Calculated properties

Task: estimate the B2GP-PLYP-D3(BJ)//ωB97X-D3(BJ) result for the gas-phase dissociative ionization e⁻ + HfMeCl2 → HfMeCl + Cl⁺ + 2 e⁻ (remark: not checked against measurements).
Answer: thermodynamic threshold (T = 0 K) 18.18 eV

Q: What does HSE06 on r2SCAN geometries give for the CTB on (111) in boron nitride (BN) (F$\bar{4}$3m, no. 216) (rotation twin, in-plane biaxial strain of −2%) (remark: not checked against measurements)?
A: The fault energy per unit area is 66.6 mJ/m².

Task: estimate the r2SCAN+rVV10 result for rutile TiO$_{2}$ with 2 Ti replaced by Y and 1 oxygen vacancy in a supercell of 8 formula units (lowest arrangement found, (110) film clamped to the lattice of SnO2, space group Imm2, the ideal rutile cell's axes a ≤ b) (remark: not checked against measurements; for one orientation of the dopants; undoped rutile TiO2 comes out much too soft; includes local shifts around the defects).
Answer: average Ti polar off-centering along a 0.082 angstrom, site-averaged Ti polar displacement δ$_{b}$ 0.082 angstrom, average polar displacement of Ti along c 0.000 angstrom and P$_{ionic}$ from formal oxidation states 11.4 μC/cm²

Task: estimate the PBEsol result for a random distribution of cobalt vacancies in cobalt monosilicide (CoSi) (P2$_{1}$3, no. 198) (concentration 12% on the cobalt sublattice, 6.2 per 100 sites overall).
Answer: density of states at the Fermi level 0.27 states/(eV atom)

Q: What does RPBE//rev-vdW-DF2 give for the reaction EtCpH* → (EtCp)* + H* on Ni/Si-terminated NiSi(010) (axes b < a < c) (EtCpH: 1-ethylcyclopentadiene)?
A: The forward barrier E$_{a}$,fwd, referenced to the adsorbed reactant is 0.93 eV and the transition-state energy relative to the gas-phase reactant is 0.05 eV.

Q: What does r2SCAN give for an O atom (bonded to 2 Ga and 1 Zn at 1.84 to 1.89 Å) in a-InGaZnO (In:Ga:Zn = 3:2:1) (defect-free, melt-quenched sample 2) (remark: such values missed their lab check; a learned potential made the glass)?
A: The ¹⁷O NMR quadrupolar coupling parameter C_Q is 4.87 MHz and the quadrupolar asymmetry parameter η$_{Q}$ is 0.40.

Q: What does optB88-vdW//rev-vdW-DF2 give for Al(CH$_{3}$)ClF* -> Al(CH$_{3}$)F* + Cl* on γ-TiAl(110) with Al termination (remark: the same calculation in rev-vdW-DF2 missed its lab check)?
A: The forward barrier E$_{a}$,fwd, referenced to the adsorbed reactant is 0.26 eV and the transition-state energy relative to the gas-phase reactant is -1.56 eV.

Task: estimate the PBEsol on rescaled r2SCAN geometries result for a freestanding 0.68-nm-thick (110)-oriented thin film of molybdenum disilicide (MoSi$_{2}$) (I4/mmm, no. 139) (slab of 3 atomic layers, ordered F adlayer (5.6 atoms/nm²) on the top surface, 300 K, transport along [1$\bar{1}$$\bar{1}$]) (remark: not checked against measurements).
Answer: Sharvin conductance per unit width 4.84 G₀/nm, ballistic conductance per unit cross-sectional area 0.553 ×10¹⁵ S/m², Sharvin conductance per unit area relative to the bulk value 3.55, conductivity normalised by its bulk value at the same constant τ 2.08 and ballistic conductance normalized to the clean-film value in the same crystallographic direction 0.901

Q: What does RPBE//rev-vdW-DF2 give for BN_ads → B_ads + N_ads on NiAl(110), Al/Ni-terminated?
A: The forward barrier E$_{a}$,fwd, referenced to the adsorbed reactant is 1.86 eV.

Task: estimate the r2SCAN with semicore states result for an O atom (bonded to 1 In and 2 Zn at 1.89 to 2.07 Å) in amorphous In-Zn oxide (In:Zn = 1:1) (defect-free, quenched sample 2) (remark: such values missed their lab check; a learned potential made the glass).
Answer: ¹⁷O NMR quadrupolar coupling parameter C_Q 4.74 MHz

Q: What does LDA give for R-type (parallel) bilayer GaSe with the stacking sequence AbbA BccB (site letters run upward, anions uppercase, doped between two symmetric gate electrodes, Fermi statistics at 300 K, nuclei fixed, step = V$_{above}$ − V$_{below}$ with each vacuum potential extrapolated to mid-height between the outermost atoms) (remark: the same calculation in r2SCAN+rVV10 missed its lab check)?
A: The Δφ (3×10¹³ holes/cm²) is -22.9 mV, the Δφ (1×10¹³ holes/cm²) is -27.7 mV, the Δφ (0.3×10¹³ holes/cm²) is -29.9 mV, the step in electrostatic potential with no mobile charge carriers is -30.9 mV, the electrostatic potential step Δφ at a 2D electron density of 0.3×10¹³ cm⁻² is -28.7 mV and the electrostatic potential step Δφ at a 2D electron density of 1×10¹³ cm⁻² is -22.2 mV.

Q: What does rev-vdW-DF2//r2SCAN+rVV10 give for the reaction C5H13O3Si* + H* → C5H14O3Si at a full inhibitor layer of trimethoxy(propyl)silane (bound by Si(nPr)(OMe)3 + H* → SiC5H13O2* + CH4O; 1.6 per nm²) on amorphous Ta2O5 with 4.7 OH per nm² (1.27 nm² cell) (remark: r2SCAN+rVV10 missed its lab check on layers' densities and losses; a higher saddle may lie on the way; one patch of a glass that a learned potential made; other bonds change too; the slab has a lower form)?
A: The reaction barrier is 1.40 eV.